Computed values

* Cu4Co8Nb3Hf [Pm-3m, cubic], using the HfNb3Co8Al4 cell parameters: PBEsol electronic density of states near the Fermi level (within about 0.4 eV) 0.883 states/eV per atom
* C4H4As8 [P21/c], at 6 GPa: r2SCAN+D3(BJ) cell parameter a 8.372 Å, unit-cell edge length b 5.748 Å, lattice constant c 11.44 Å, ρ 4.698 g/cm3, mean NN distance 1.617 Å, minimum first-shell coordination distance d_min of As 1.913 Å
* Ag2SiO3 [P212121, orthorhombic], (001) plane strained biaxially by +0.75%: PBEsol average electron effective mass 0.58 mₑ
* WSi8 [I4/mmm], on the lattice of WAl8: SG4 electronic density of states near the Fermi level (within about 0.2 eV) 0.406 states/eV per atom
* TiTa2SiC4 [P3m1, trigonal], (10-10) plane strained biaxially by +2%: r2SCAN+SOC electronic density of states near the Fermi level (within about 0.2 eV) 0.453 states/eV per atom, energy relative to the unstrained structure 9.835 meV atom⁻¹, mean in-plane stress σ_∥ (positive = tensile) 6.170 GPa
* Sc3Pd2Cu [P-3m1]: MACE-MPA-0 (machine-learned potential) volume per atom 17.9 Å^3/atom
* ordered Ge0.75Sn0.25Se0.5Te0.5 [P4mm, tetragonal], -1.6% axial strain in the [110] direction: PBEsol volume per atom 24.9 Å^3/atom
* HfAu2Se3 [C2/m, monoclinic]: PBEsol calculated bandgap 0.27 eV
* C3H3N7S3 [P-1, triclinic]: HSE06+D3(BJ) (remark: doubtful: it includes the strain energy of another functional's geometry) E_form 0.31 eV/atom
* C6H7N3O3 [P21/c, monoclinic]: r2SCAN+D3(BJ) minimum first-shell coordination distance d_min of N 1.028 Å, maximum distance from N to its first-shell neighbors 1.040 Å
* AuPt2Ni2Sc [Imm2, orthorhombic], (001) plane strained biaxially by +2.4%: PBEsol (remark: doubtful) energy relative to the unstrained structure 14.28 meV atom⁻¹
* La2NP [P4/nmm, tetragonal]: SevenNet-0 (machine-learned potential) single-crystal elastic constant C11 -74.71 GPa, single-crystal elastic constant C12 261.7 GPa, single-crystal elastic constant C13 49.96 GPa, single-crystal elastic constant C33 137.0 GPa, single-crystal elastic constant C44 1.70 GPa